Simulation summary

AlBi15O48Sc16 [R3] was studied in r2SCANh, where its calculated band gap including spin-orbit coupling equals 3.75 eV, its D_calc equals 7.22 g/cm3 and its formation energy ΔEcp relative to the most competing phases equals 66 meV atom⁻¹.

Ag4Al8Cu4OTe15 [P1] was studied in HSEsol, where its calculated band gap including spin-orbit coupling equals 1.97 eV, its D_calc equals 5.26 g/cm3 and its formation energy ΔEcp relative to the most competing phases equals 68 meV atom⁻¹.